Calculated properties

With PBEsol, we obtain for TiN: the TiN(001) surface with 3 O added, structure 70cd46 an energy change from the start of -1.44 eV.
Calculations on C: diamond with 1 N, 2 Si and 1 H added, and 4 C removed, in charge state −1, structure 010ef3 with r2SCAN meta-GGA yield an energy change from the start of -0.38 eV.
Calculations on Si: the Si(001) surface with 1 Al and 3 N added, structure d2ca65 with PBEsol yield an energy change from the start of -0.98 eV.
Calculations on GaN: GaN with 1 C, 1 Mg and 1 H added, and 2 Ga removed, in charge state +1, structure 7984ea with PBEsol yield an energy change from the start of -2.05 eV.
With r2SCAN meta-GGA, we obtain for SiO2: α-quartz with 1 N added and 2 O removed, in charge state +1, structure 8e3ef9 an energy change from the start of -1.56 eV.
With PBEsol, we obtain for BN: monolayer hexagonal BN with 2 B removed, structure a47e07 an energy change from the start of 0.16 eV.
Calculations on HfO2: monoclinic HfO2 with 1 F and 2 H added, in charge state +1, structure 5f4c41 with r2SCAN meta-GGA yield an energy change from the start of -0.84 eV.
With PBEsol, we obtain for Ru: the Ru(0001) surface with 3 N and 2 H added, structure 1300c1 an energy change from the start of -1.04 eV.
Calculations on SiC: 4H-SiC with 3 C and 1 H added, and 1 Si removed, in charge state +1, structure c3a26c with PBEsol yield an energy change from the start of -0.38 eV.
With PBEsol, we obtain for Al2O3: α-Al2O3 with 1 F and 2 O added, in charge state −1, structure 5428b5 an energy change from the start of -0.14 eV.
With PBEsol, we obtain for the Cu(111) slab with 2 extra C, 2 extra O and 1 missing Cu (model 802879) an energy change from the start of -2.22 eV.
With PBEsol, we obtain for AlN defect structure 502911 (atoms added: 2 Ge, atoms removed: 2 Al and 1 N, charge: +1) an energy change from the start of 1.37 eV.
With PBEsol, we obtain for MoS2: monolayer MoS2 with 4 O added, structure 7ad97c an energy change from the start of -5.75 eV.
Calculations on InSe: monolayer InSe with 2 O added and 1 Se removed, structure 8017f7 with PBEsol yield an energy change from the start of -1.20 eV.
With r2SCAN meta-GGA, we obtain for In2O3: In2O3 with 4 O added, in charge state −2, structure 2bbfd9 an energy change from the start of -0.47 eV.